Computed values

1. isolated Fe adatom on Ni(111) at an A step (square microfacet): transition-state theory on r2SCAN+rVV10 with RPBE's prefactor (remark: this method missed its lab check on barriers; only a scale, as the barrier is under 3 kT) rate per path of hopping on the terrace (100 °C) 2.1e+11 s⁻¹, rate per path of hopping on the terrace (250 °C) 4.2e+11 s⁻¹, rate per path of hopping on the terrace (400 °C) 6.2e+11 s⁻¹
2. single zinc adatom at the B-type step edge, with its triangular microfacet, on iridium (111): transition-state theory on RPBE with r2SCAN+rVV10's prefactor (remark: the same calculation in r2SCAN+rVV10 missed its lab check on barriers; only a scale, as the barrier is under 3 kT) rate per path of hopping on the terrace (250 °C) 1.5e+11 s⁻¹, rate per path of hopping on the terrace (400 °C) 2.8e+11 s⁻¹
3. isolated Co adatom on Rh(111) at an A step (square microfacet): transition-state theory on RPBE with PBEsol's prefactor (remark: the same calculation in r2SCAN+rVV10 missed its lab check on barriers) rate per path of hopping on the terrace (25 °C) 3.4e+09 s⁻¹, rate per path of hopping on the terrace (100 °C) 1.3e+10 s⁻¹, rate per path of hopping on the terrace (250 °C) 6.5e+10 s⁻¹, rate per path of hopping on the terrace (400 °C) 1.5e+11 s⁻¹
4. isolated Cr adatom on Cu(111) at an A step (square microfacet): transition-state theory on r2SCAN+rVV10 (remark: this method missed its lab check on barriers; only a scale, as the barrier is under 3 kT) rate per path of hopping on the terrace (25 °C) 2.7e+11 s⁻¹, rate per path of hopping on the terrace (100 °C) 3.7e+11 s⁻¹, rate per path of hopping on the terrace (250 °C) 5.2e+11 s⁻¹, rate per path of hopping on the terrace (400 °C) 6.3e+11 s⁻¹
5. single titanium adatom at the B-type step edge, with its triangular microfacet, on palladium (111): transition-state theory on RPBE with PBEsol's prefactor (remark: the same calculation in r2SCAN+rVV10 missed its lab check on barriers; the adatom is metastable, as it's lower once it enters or rearranges the surface; the slab's magnetism may be an artefact; only a scale, as the barrier is under 3 kT) rate per path of hopping on the terrace (25 °C) 2.2e+11 s⁻¹, rate per path of hopping on the terrace (100 °C) 4e+11 s⁻¹, rate per path of hopping on the terrace (250 °C) 7.7e+11 s⁻¹, rate per path of hopping on the terrace (400 °C) 1.1e+12 s⁻¹
6. a single Mg adatom at a B step (with a triangular microfacet) of Hf(0001): transition-state theory on r2SCAN+rVV10 with PBEsol's prefactor (remark: this method missed its lab check on barriers; the slab's magnetism may be an artefact; only a scale, as the barrier is under 3 kT) rate per path of hopping on the terrace (400 °C) 2.7e+11 s⁻¹
7. isolated Zn adatom on Al(111) at an A step (square microfacet): transition-state theory on RPBE with r2SCAN+rVV10's prefactor (remark: the same calculation in r2SCAN+rVV10 missed its lab check on barriers; only a scale, as the barrier is under 3 kT) rate per path of hopping on the terrace (25 °C) 3.4e+11 s⁻¹, rate per path of hopping on the terrace (100 °C) 4.5e+11 s⁻¹, rate per path of hopping on the terrace (250 °C) 6.4e+11 s⁻¹, rate per path of hopping on the terrace (400 °C) 7.7e+11 s⁻¹
8. isolated Cr adatom on Au(111) at an A step (square microfacet): transition-state theory on PBEsol with r2SCAN+rVV10's prefactor (remark: the same calculation in r2SCAN+rVV10 missed its lab check on barriers; only a scale, as the barrier is under 3 kT) rate per path of hopping on the terrace (100 °C) 8.9e+10 s⁻¹, rate per path of hopping on the terrace (250 °C) 1.9e+11 s⁻¹, rate per path of hopping on the terrace (400 °C) 2.8e+11 s⁻¹
9. a single Fe adatom at a close-packed step of Ag(100): transition-state theory on PBEsol with r2SCAN+rVV10's prefactor (remark: the same calculation in r2SCAN+rVV10 missed its lab check on barriers; the adatom is metastable, as it's lower once it enters or rearranges the surface) rate per path of hopping on the terrace (25 °C) 0.95 s⁻¹, rate per path of hopping on the terrace (100 °C) 330 s⁻¹, rate per path of hopping on the terrace (250 °C) 250000 s⁻¹, rate per path of hopping on the terrace (400 °C) 1e+07 s⁻¹
10. isolated Bi adatom on Zn(0001) at an A step (square microfacet): transition-state theory on RPBE with r2SCAN+rVV10's prefactor (remark: the same calculation in r2SCAN+rVV10 missed its lab check on barriers; only a scale, as the barrier is under 3 kT) rate per path of hopping on the terrace (100 °C) 8.8e+10 s⁻¹, rate per path of hopping on the terrace (250 °C) 1.9e+11 s⁻¹, rate per path of hopping on the terrace (400 °C) 3e+11 s⁻¹
11. Pd adatom at a close-packed Pt(100) step: transition-state theory on RPBE with r2SCAN+rVV10's prefactor (remark: the same calculation in r2SCAN+rVV10 missed its lab check on barriers) rate per path of hopping on the terrace (25 °C) 2.0 s⁻¹, rate per path of hopping on the terrace (100 °C) 540 s⁻¹, rate per path of hopping on the terrace (250 °C) 320000 s⁻¹, rate per path of hopping on the terrace (400 °C) 1.1e+07 s⁻¹